DFT (PBEsol) run on Rh4Sn3Pb5 in P-43m, +2.4% uniaxial strain along [110] finished: lowest Γ-point phonon frequency excluding acoustic modes (imaginary reported as negative) = 45.22 cm⁻¹
r2SCAN meta-GGA run on CaZrO3 in No. 161 finished: lowest Γ-point phonon frequency excluding acoustic modes (imaginary reported as negative) = 178.9 cm⁻¹